crystal	symmetry	system	method	remark	result
Ba2MgAu3Zn4	P-4m2, tetragonal	neutral gold vacancy (V_Au) (4-fold site), supercell size: 30 atoms, reference: pure elements	DFT-r2SCAN	doubtful: it includes the strain energy of another functional's geometry	E_form 1.85 eV
(11-20) VW3CN3 surface	P3m1, trigonal	7.1 Å thick	mBEEF	doubtful: it includes the strain energy of another functional's geometry	γ_surf 2.51 J m⁻²
In4Al3AsSb6	Cm	neutral In vacancy (site 3 of 4), 42-atom cell	DFT-PBEsol	-	mean outward relaxation of the nearest neighbours around the defect -0.450 Å; maximum host-atom displacement 0.618 Å
(110) Cu4Zn5 surface	I4/mmm, tetragonal	11.2 Å thick	r2SCAN+D4	doubtful	density of states N(E) averaged over approximately EF ± 0.2 eV 0.240 states/eV per atom
NaRuBi2O6	R3, rhombohedral	sulfur-on-oxygen substitution (S_O) (3-fold site), 1/18 substitution	DFT-PBEsol	-	substitution energy E_sub 2.32 eV
Sb2STe2	R-3m, rhombohedral	-	mTASK	-	calculated largest spacing between adjacent energy levels near the Fermi level 0.656 eV; calculated E_gap (HOMO-LUMO) 0.656 eV
Mn2Ni3	C2/m, monoclinic	-	BEEF-vdW	-	net magnetization 0.04 μB per atom
beta-magnesium molybdate	-	tellurium-on-magnesium substitution (Te_Mg) (site 2 of 2), 1/8 substitution	DFT-HSE06	-	unit-cell edge length a 10.66 Å; b lattice parameter 9.285 Å; c 7.036 Å; mean dopant–neighbour distance over the 6 closest atoms 2.382 Å; relative change in volume per atom 3.563 %
Ti3V2N4	C2/m, monoclinic	-	PET-OMat-S (machine-learned potential)	-	K0 215 GPa
Si4C3Ge	Pmc21, orthorhombic	neutral germanium vacancy (V_Ge), 32-atom simulation cell	DFT-HSE06	-	calculated largest spacing between adjacent energy levels near the Fermi level 0.824 eV; calculated E_gap (HOMO-LUMO) 0.000 eV
sodium manganese silicate	Pc, monoclinic	neutral manganese interstitial (Mn_i), 32-atom simulation cell	DFT-HSE06	doubtful: the moment doesn't fit the electron count, so bands are partly filled on this k-mesh	calculated largest spacing between adjacent energy levels near the Fermi level 1.476 eV; calculated E_gap (HOMO-LUMO) 0.000 eV; net spin magnetisation per cell 23.25 μ_B; maximum site-projected spin moment 4.521 μ_B
(11-20) TiPt3Si6 surface	P3m1, trigonal	7.6 Å thick	r2SCAN+SOC	doubtful: it includes the strain energy of another functional's geometry	γ_surf 1.37 J m⁻²
EuGe2-type barium disilicide	-	tungsten-on-barium substitution (W_Ba), 1/9 substitution	DFT-r2SCAN	-	density of states N(E) averaged over approximately EF ± 0.4 eV 0.444 states/eV per atom
MgRh2Bi4	R-3m, rhombohedral	-	MACE-MPA-0 (machine-learned potential)	-	heat of formation -0.23 eV per atom
AlSiO3	P-31m, trigonal	-	DFT-r2SCAN	-	C33 264.2 GPa; C44 64.02 GPa; Poisson's ratio (Hill) 0.258; longitudinal wave velocity of the polycrystalline aggregate 9.701 km s⁻¹; vt (polycrystal) 5.541 km s⁻¹; Debye temperature (elastic) 831.2 K
Cd2SnSi2O8	C2/m, monoclinic	fluorine-on-oxygen substitution (F_O) (site 2 of 4), 1/16 substitution	DFT-PBEsol	-	substitution energy E_sub 1.03 eV
(110) CdHg2Se2Te surface	Cmc21, orthorhombic	6.6 Å thick	DFT-PBEsol	-	γ_surf 0.21 J m⁻²
In6P5Sb	P3m1, trigonal	-	DFT-r2SCAN	-	unit-cell edge length a 4.238 Å; c 20.99 Å
IrIn8O8	I4/mmm, tetragonal	neutral oxygen vacancy (V_O), supercell size: 34 atoms, reference: pure elements	DFT-r2SCAN	-	E_form 2.50 eV
BaAgSbSe3	P21/m, monoclinic	lead-on-antimony substitution (Pb_Sb), 1/4 substitution	r2SCAN+SOC	doubtful: it includes the strain energy of another functional's geometry	substitution energy E_sub -0.24 eV
Ni9AlGe2	P4/mmm	neutral Al-on-Ge antisite, 48-atom cell, from the pure elements	SOGGA	doubtful: it includes the strain energy of another functional's geometry	E_form -0.16 eV
CdSnWO6	P42nm, tetragonal	neutral cadmium vacancy (V_Cd), 36-atom simulation cell	DFT-r2SCAN	-	net spin magnetisation per cell 1.997 μ_B; maximum site-projected spin moment 0.511 μ_B
MnNiZn3Cd3	Amm2	-	DFT-PBEsol	-	V/N 15.4 Å^3/atom
ordered GaSe0.25S0.75	C2/m, monoclinic	2D sheet, layer count 1	r2SCAN+D3(BJ)-ATM	-	heat of formation -0.75 eV per atom
SrPd2SnAs	P4/nmm, tetragonal	neutral arsenic vacancy (V_As), 30-atom simulation cell	DFT-HSE06	-	density of states N(E) averaged over approximately EF ± 0.4 eV 0.383 states/eV per atom
Ti3InS6	R-3	neutral Ti vacancy (site 1 of 2), 40-atom cell	DFT-PBEsol	doubtful	density of states N(E) averaged over approximately EF ± 0.4 eV 0.371 states/eV per atom
Co7Pd3	P-6m2, hexagonal	-	PBEsol+DMFT	-	largest long-lived d-shell local moment in the paramagnetic state 1.605 μ_B; highest instantaneous on-site magnetic moment of the d electrons 1.886 μ_B
In3Al4N7	Imm2	neutral Al interstitial, 28-atom cell	DFT-r2SCAN	-	calculated largest spacing between adjacent energy levels near the Fermi level 0.741 eV; calculated E_gap (HOMO-LUMO) 0.000 eV
RuB	P-6m2	Mg substituting for Ru, 1 in 18	r2SCAN+SOC	-	density of states N(E) averaged over approximately EF ± 0.4 eV 0.290 states/eV per atom
(110) caesium hexafluorotitanate surface	Fm-3m, cubic	12.7 Å thick	optB88-vdW	doubtful: it includes the strain energy of another functional's geometry	γ_surf 0.27 J m⁻²
ordered TaAs0.4P0.6	P-6m2, hexagonal	germanium-on-arsenic substitution (Ge_As), 1/6 substitution	DFT-r2SCAN	-	unit-cell edge length a 3.347 Å; c 16.91 Å; mean dopant–neighbour distance over the 6 closest atoms 2.622 Å; relative change in volume per atom 0.093 %
(001) TaRh2 surface	Cmcm, orthorhombic	5.8 Å thick	r2SCAN+SOC	-	density of states N(E) averaged over approximately EF ± 0.2 eV 0.817 states/eV per atom